Calculated properties

According to r2SCAN+rVV10, the reaction Ru(C6H6)(chd) → Ru(chd)* + C6H6* (Ru(C6H6)(chd) = (benzene)(1,3-cyclohexadiene)ruthenium) at a full inhibitor layer of (dimethylamino)trimethylsilane (bound by SiMe3(NMe2) → SiC5H14N* + ½ H2; 1.9 per nm²) on bare Ru(0001) (1.57 nm² cell) (remark: not checked against measurements; the inhibitors move aside, over an unknown barrier) has a reaction energy from the separated reactants to the adsorbed products of -1.07 eV. At the r2SCAN+rVV10 level, the reaction Sb (second layer) + Si (top layer) → Sb (top layer) + Si (second layer) (direct exchange between the top two layers; the two bonded atoms swap places directly, with no adatom or vacancy to help) on clean Si(001)-(2×1) (2.36 nm² supercell) (remark: not checked against measurements; a bare dimer is flat rather than buckled in some state) shows a reaction energy of -1.24 eV. At the ωB97M-V//r2SCAN+rVV10 level, the reaction Ru(tmm)(CO)3 → Ru(tmm)(CO)2* + CO (Ru(tmm)(CO)3 = tricarbonyl(trimethylenemethane)ruthenium) at a full inhibitor layer of butanoic acid (bound by nPrCOOH + OH* → C4H7O2* + H2O; 3.4 per nm²) on amorphous SiO2 with 4.1 OH per 100 Å² of surface (surface cell area 1.45 nm²) (remark: not checked against measurements; one patch of a glass that a learned potential made; the separated products may be too high; the slab has a lower form) shows a reaction energy between isolated reactants and isolated products of 1.04 eV. At the optB88-vdW//rev-vdW-DF2 level, CoH(PF3)2(ads) → CoH(PF3)(ads) + PF3(ads) on mixed-terminated (Al/Co) CoAl(110) (remark: this method puts whole depositions too far uphill; a ligand is bound by another atom than usual; the program warned about an electronic state) shows a reaction energy with each species adsorbed separately of -0.48 eV. According to r2SCAN+rVV10//rev-vdW-DF2, CCH2CH2CCCH2CHC* dissociation to CCH2CH2CCCHCHC* + H* at the (111) surface of iridium (remark: not checked against measurements) has a reaction energy with each species adsorbed separately of 0.11 eV. At the rev-vdW-DF2 level, CH2C* dissociation to CHC* + H* at the (111) surface of rhodium (remark: not checked against measurements) shows a reaction energy with each species adsorbed separately of 0.33 eV. According to RPBE//rev-vdW-DF2, Al(N(CH3)2)3* → Al(N(CH3)2)2* + N(CH3)2* on the Al/Rh-terminated RhAl(110) surface (remark: this method puts whole depositions too far uphill) has a reaction energy with each species adsorbed separately of 0.06 eV. At the optB88-vdW//rev-vdW-DF2 level, the step from cyclo[CCHCH(O)CHCHCH]* and O* (initial state) to cyclo[CCH(O)CHCCHCH]* and OH* (final state) on the W(110) facet (remark: not checked against measurements) shows a reaction energy with each species adsorbed separately of 1.54 eV. According to optB88-vdW//r2SCAN+rVV10, the reaction [C5H4N]* + HfCl4 → Cl* + [C5H4N]HfCl3* at a full inhibitor layer of pyridine (bound by pyridine → C5H4N* + ½ H2; 4.7 per nm²), less one molecule per cell, on pristine Cu(111) (surface cell area 1.48 nm²) (remark: not checked against measurements) has a reaction energy from the separated reactants to the adsorbed products of 0.06 eV. According to optB88-vdW//rev-vdW-DF2, the surface reaction C2H5_ads → CH3_ads + CH2_ads on tetragonal MoSi2(112), Si termination (remark: not checked against measurements) has a reaction energy with each species adsorbed separately of 0.00 eV. According to r2SCAN+rVV10//rev-vdW-DF2, the reaction Al(C2H5)2(Cp)* → Al(C2H5)2* + (Cp)* on Al-terminated Al3Ta(110) (remark: this method puts whole depositions too far uphill) has a reaction energy with each species adsorbed separately of -0.74 eV. At the r2SCAN on r2SCAN+rVV10 geometries level, the reaction Si-H + H2 → Si-H + H2 of one molecule with one Si-H bond in amorphous hydrogenated silicon carbide (a-SiC:H) containing 42 at.% hydrogen (Si40C44H60 model) (local environment of one 1.5 Å bond selected for low product-state energy: target Si linked to 1 H and 3 C, outgoing H to 1 Si) (remark: the same calculation in r2SCAN+rVV10 missed its lab check on reaction energies; the glass is a bond-switching model; an exchange, so it measures only a rearrangement of the glass) shows an energy change on reaction (starting from the free gas and the empty glass, by-product lost to the gas phase, negative if energetically favoured) of 0.00 eV. At the optB88-vdW//rev-vdW-DF2 level, the reaction CH2CH(CH2)O* + O* → CH2CH(CH)O* + OH* on the Mo(111) surface (remark: not checked against measurements) shows a reaction energy with each species adsorbed separately of 0.50 eV. According to RPBE//rev-vdW-DF2, the reaction Al(C2H5)2* + TiF4* → Al(C2H5)2F* + TiF3* on the Al-terminated Al3Ti(110) surface (remark: this method puts whole depositions too far uphill) has a reaction energy with each species adsorbed separately of 0.56 eV. At the r2SCAN+rVV10//rev-vdW-DF2 level, the reaction CH3CHC(O)CHCHCHCH* + O* → CH2CHC(O)CHCHCHCH* + OH* on the Ni(111) surface (remark: not checked against measurements; close to its periodic image, so may depend on the cell's size) shows a reaction energy with each species adsorbed separately of -0.22 eV. According to ωB97M-V//r2SCAN+rVV10, the reaction O-H* + Ru(PhEt)(Et-chd) → O-Ru(Et-chd)(PhEt·H)* (Ru(PhEt)(Et-chd) = (1-ethyl-1,4-cyclohexadiene)(ethylbenzene)ruthenium) on amorphous HfO2 with 6.7 OH per nm² (1.19 nm² cell) (remark: not checked against measurements; one patch of a glass that a learned potential made) has a reaction energy to the adsorbed products relative to the separated reactants (annealed surface) of -0.36 eV. At the r2SCAN+rVV10//rev-vdW-DF2 level, the reaction NiCl2* + SiI3* → NiCl* + SiClI3* on the Ni/Si-terminated NiSi(111) surface (remark: this method puts whole depositions too far uphill) shows a reaction energy with each species adsorbed separately of 1.12 eV. At the RPBE//rev-vdW-DF2 level, dissociation of adsorbed SiN(CH3)2 into adsorbed N(CH3)2 and an adsorbed Si atom on Ni-terminated δ-Ni2Si(100) (axes b < a < c) (remark: not checked against measurements; the surface itself rearranges) shows a reaction energy with each species adsorbed separately of 0.29 eV. At the ωB97M-V//r2SCAN+rVV10 level, the reaction Hf(OiPr)4 → Hf(OiPr)3* + OiPr* (Hf(OiPr)4 = tetraisopropoxohafnium) on amorphous WO3 with 4.1 OH per nm² (a model of tungsten's native oxide) (1.46 nm² cell) (remark: not checked against measurements; one patch of a glass that a learned potential made) shows a reaction energy from the separated reactants to the adsorbed products of -1.47 eV. At the ωB97M-V//r2SCAN+rVV10 level, the etch step F2(g) → 2 F (together on the site's own Si), with the surface's Ge-Si and Si-H parted (the first reaction of F2 near the Si-Ge dimer bond of (*Ge)2(*GeH)SiH) on Si0.5Ge0.5(100)-(2×1), with one H on each dimer atom (at a site where one Ge atom starts bonded to H at 1.54, Si at 2.40, Si at 2.41, Si at 2.44 Å, 1.22 nm² cell) (remark: not checked against measurements; one random arrangement of the alloy; other bonds change too) shows an energy of reaction, separated reactants to product of -7.42 eV. According to ωB97M-V//r2SCAN+rVV10, the reaction phenol → OPh* + H* (by O-H scission, opening one of the surface's Si-N bonds) on amorphous Si3N4 with 4.3×10¹⁴ cm⁻² NH2 and 4.3×10¹⁴ cm⁻² NH (surface cell area 1.16 nm²) (remark: not checked against measurements; its edge-sharing tetrahedra may be unusually reactive; one patch of a glass that a learned potential made; the slab has a lower form) has a reaction energy from the separated reactants to the adsorbed products of -1.48 eV. At the rev-vdW-DF2//r2SCAN+rVV10 level, the reaction [C4H9S]* + Hf(NMe2)4 → NMe2* + [C4H9S]Hf(NMe2)3 (Hf(NMe2)4 = tetrakis(dimethylamido)hafnium) at a full inhibitor layer of butanethiol (bound by BuSH + OH* → C4H9S* + H2O; 4.1 per nm²), less one molecule per cell, on amorphous MoO3 with an OH density of 4.1 nm⁻², as a model of native Mo oxide (surface cell area 1.46 nm²) (remark: not checked against measurements; one patch of a glass that a learned potential made) shows a reaction energy between isolated reactants and isolated products of 0.81 eV. According to RPBE//rev-vdW-DF2, the reaction SiI2N(C(CH3)(NCH(CH3)2))(CH(CH3)2)* → SiIN(C(CH3)(NCH(CH3)2))(CH(CH3)2)* + I* on Si-terminated CoSi2(111) (remark: not checked against measurements) has a reaction energy with each species adsorbed separately of -0.79 eV. At the optB88-vdW//rev-vdW-DF2 level, the reaction Cu(CH3)* → Cu* + CH3* on Al-terminated θ-CuAl2(001) (remark: this method puts whole depositions too far uphill; the surface itself rearranges) shows a reaction energy with each species adsorbed separately of -0.22 eV.